First-principles data

HSE06 run on LiSc4Co2 (R-3m) (remark: doubtful: it relaxed to a cell whose proportions differ from the given one's by over 8%) finished: lowest optical phonon frequency at Γ (imaginary shown as negative) = 127.8 cm⁻¹
rev-vdW-DF2 run on SnGe3Se2Te2 (Pm) finished: lowest optical phonon frequency at Γ (imaginary shown as negative) = 21.32 cm⁻¹
PBEsol run on HfTiFe3Sb2 (R3m) finished: lowest optical phonon frequency at Γ (imaginary shown as negative) = 140.4 cm⁻¹, lowest photon energy hν with α ≥ 10 μm⁻¹ = 0.941 eV, reflectance (589 nm) = 52.24 %, RI at 589 nm = 4.700, RI at 193 nm = 1.960, extinction coefficient at 193 nm = 2.402
MACE-MPA-0 (machine-learned potential) run on Cr4Ru (I4/m) finished: lowest optical phonon frequency at Γ (imaginary shown as negative) = 130.5 cm⁻¹
PET-OMat-S (machine-learned potential) run on YRu2GaC (Cmcm) finished: lowest optical phonon frequency at Γ (imaginary shown as negative) = 92.52 cm⁻¹
PBEsol run on Ni5Co2Sn (I4/mmm) finished: lowest optical phonon frequency at Γ (imaginary shown as negative) = 120.6 cm⁻¹
MACE-MPA-0 (machine-learned potential) run on Ru3Ir2Cu2 (R-3m) finished: lowest optical phonon frequency at Γ (imaginary shown as negative) = 42.12 cm⁻¹
PBEsol run on Ni2Cu3 (Immm) finished: lowest optical phonon frequency at Γ (imaginary shown as negative) = 111.2 cm⁻¹
SevenNet-0 (machine-learned potential) run on YbPd5Al2 (I4/mmm) finished: lowest optical phonon frequency at Γ (imaginary shown as negative) = 71.95 cm⁻¹
PET-OMat-S (machine-learned potential) run on Zr3AlC (Pm-3m) finished: lowest optical phonon frequency at Γ (imaginary shown as negative) = 170.0 cm⁻¹
EAM (force field) run on ZrPd8 (I4/mmm) finished: lowest optical phonon frequency at Γ (imaginary shown as negative) = 86.94 cm⁻¹
r2SCAN run on CeNiPb (P63/mmc) finished: lowest optical phonon frequency at Γ (imaginary shown as negative) = -76.40 cm⁻¹
PBEsol run on ZrSiO4 (Pmmm) finished: lowest optical phonon frequency at Γ (imaginary shown as negative) = -256.4 cm⁻¹, average ε∞ = 4.724, orientationally averaged refractive index in the long-wavelength limit = 2.173 [experimental value: ZrSiO4 (phase not stated): electronic permittivity 3.8 (refractive index squared); ZrSiO4 (zircon, I41/amd): refractive index 1.923 (white light)]
r2SCAN run on Ni3Sb (I4/mmm) finished: lowest optical phonon frequency at Γ (imaginary shown as negative) = 154.8 cm⁻¹
PET-OMat-S (machine-learned potential) run on SrMnAlIn2 (P4/mmm) (remark: not the ground state) finished: lowest optical phonon frequency at Γ (imaginary shown as negative) = 60.89 cm⁻¹
PBEsol run on BaAl2TiO6 (R-3) finished: lowest optical phonon frequency at Γ (imaginary shown as negative) = 69.83 cm⁻¹, average ε∞ = 3.716, lowest photon energy hν with α ≥ 10 μm⁻¹ = 3.564 eV, reflectance (589 nm) = 12.58 %, RI at 589 nm = 2.099, extinction coefficient at 589 nm = 0.000
PBEsol run on CsKCdPb (Ama2) finished: lowest optical phonon frequency at Γ (imaginary shown as negative) = 33.37 cm⁻¹
PBEsol run on Au4Ga3Sb3 (P3m1) finished: lowest optical phonon frequency at Γ (imaginary shown as negative) = 22.80 cm⁻¹
PBEsol run on magnesium metaphosphate (P-31m) finished: lowest optical phonon frequency at Γ (imaginary shown as negative) = 282.6 cm⁻¹, average ε∞ = 3.205, orientationally averaged refractive index in the long-wavelength limit = 1.790, birefringence (ne − no) = -0.148 [experimental value: MgP2O6 (amorphous): refractive index 1.4974 (at 546.06 nm, melt-quenched glass)]
HSE06 run on NbNiNO (P4/nmm) finished: lowest optical phonon frequency at Γ (imaginary shown as negative) = -301.9 cm⁻¹
PBEsol run on Cd7Cu (Fmmm) finished: lowest optical phonon frequency at Γ (imaginary shown as negative) = 32.70 cm⁻¹
PBEsol run on Pb2HfTiO6 (Fm-3m) finished: lowest optical phonon frequency at Γ (imaginary shown as negative) = -131.8 cm⁻¹
SevenNet-l3i5 (machine-learned potential) run on La2TiZnTa2O2 (P-4m2) finished: lowest optical phonon frequency at Γ (imaginary shown as negative) = 36.28 cm⁻¹
PET-OMat-S (machine-learned potential) run on HfTaMo2O8 (C2/m) finished: lowest optical phonon frequency at Γ (imaginary shown as negative) = -941.5 cm⁻¹